{"compound": "hexagonal La2O3", "system": "H_{i}–Hf_{La} complex, -1 charge state, S = 1/2, symmetry close to Cs", "method": "DD-PBE0 on HSE06 geometries", "remark": "a lower, rearranged state exists; the cell is far too small for this state", "total spin population on the H atoms [electrons]": 0.00, "total spin population on the Hf atoms [electrons]": 0.00, "total spin population on the La atoms [electrons]": 0.53, "total spin population on the O atoms [electrons]": 0.46}